Computed values

We ran PBE+D3 on an ordered In<sub>0.5</sub>Al<sub>0.5</sub>P<sub>0.5</sub>Sb<sub>0.5</sub>(11-20) slab (P3m1, #156) (8.5 Å film) and found that its electron affinity is 3.77 eV.
When an ordered Ga<sub>0.5</sub>Al<sub>0.5</sub>As<sub>0.5</sub>P<sub>0.5</sub>(010) slab (Cm, #8) (11.8 Å film) is calculated with HSE06@PBE, the electron affinity is 3.96 eV.
When an orthorhombic ZnSiN<sub>2</sub>(010) slab (Pna2<sub>1</sub>, #33) (9.5 Å film) is calculated with PBE+D3(BJ), the electron affinity is 3.46 eV.
When an ordered Si<sub>0.5</sub>Sn<sub>0.5</sub>(010) slab (Cm, #8) (6.3 Å film, hydrogen-capped) is calculated with PBEsol, the electron affinity is 3.48 eV.
When a NaYbS<sub>2</sub>(11-20) slab (R-3m, #166) (7.8 Å film) is calculated with HSEsol (remark: 4f levels left out), the electron affinity is 2.28 eV.
We ran r²SCAN+rVV10 on an InSb-I(110) slab (6.9 Å film) and found that its electron affinity is 4.48 eV. Experimentally, it has an electron affinity of 4.59 eV (single crystal, (110) face, photoelectric threshold minus gap).
When a CaCl<sub>2</sub>(111) slab (Fm-3m, #225) (7.6 Å film) is calculated with PBEsol, the electron affinity is 2.11 eV.
When a PbGeSSe(100) slab (Pmn2<sub>1</sub>, #31) (8.0 Å film) is calculated with HSE06@PBE, the electron affinity is 3.64 eV.
We ran BLYP on an antifluorite Li<sub>2</sub>S(110) slab (Fm-3m, #225) (10.1 Å film) and found that its electron affinity is 1.65 eV.
We ran PBE on a BeMgO<sub>2</sub>(11-20) slab (P3m1, #156) (7.6 Å film) and found that its electron affinity is 1.93 eV.
We ran r2SCAN on the (11-20) surface of PdPtF6 (R-3) (7.9 Å film) and found that its electron affinity is 7.95 eV.
When a TiSiC<sub>2</sub>(11-20) slab (P3m1, #156) (4.9 Å film) is calculated with PBEsol, the electron affinity is 3.87 eV.
When an ultrathin sheet of MoSeTe is calculated with HSE06 (remark: doubtful), the electron affinity is 3.39 eV.
We ran WC on a rock-salt BaS(110) slab (Fm-3m, #225) (8.9 Å film) and found that its electron affinity is 1.84 eV. As measured, BaS (cubic, Fm-3m) has an electron affinity of 0.84 eV (800 K).
We ran PBE+D3(BJ) on a Bi<sub>2</sub>O<sub>2</sub>Se(100) slab (I4/mmm, #139) (7.7 Å film) and found that its electron affinity is 3.38 eV.
When a Ti<sub>2</sub>N<sub>2</sub>O(010) slab (Cmc2<sub>1</sub>, #36) (12.1 Å film) is calculated with PBEsol+U, the electron affinity is 2.10 eV.
We ran LDA on a Mg<sub>5</sub>ZnO<sub>6</sub>(100) slab (C2/m, #12) (19.2 Å film) and found that its electron affinity is 2.30 eV.
When the (10-10) surface of wurtzite InP (P63mc) (7.2 Å film) is calculated with PBE, the electron affinity is 4.18 eV. In experiments on InP (F-43m), the electron affinity is 4.37 eV (approximate value).
When an ordered Mg<sub>0.5</sub>Zn<sub>0.5</sub>O(11-20) slab (P3m1, #156) (9.8 Å film) is calculated with LDA, the electron affinity is 4.12 eV.
We ran HSE06 on an ordered Ga<sub>0.4</sub>Al<sub>0.6</sub>As(11-20) slab (Cm, #8) (8.0 Å film) and found that its electron affinity is 3.88 eV.
We ran PBEsol on a SnSi<sub>2</sub>Ge<sub>3</sub>(010) slab (Imm2, #44) (18.2 Å film, hydrogen-capped) and found that its electron affinity is 3.71 eV.
When the (11-20) surface of Zn5S3Se2 (R3m) (7.7 Å film) is calculated with PBE, the electron affinity is 3.36 eV.
We ran PBE+D3(BJ) on the (100) surface of BaZnAsF (P4/nmm) (4.2 Å film) and found that its electron affinity is 2.88 eV.
When an alpha-cristobalite-like CO<sub>2</sub>(001) slab (4.2 Å film) is calculated with BLYP, the electron affinity is 3.76 eV.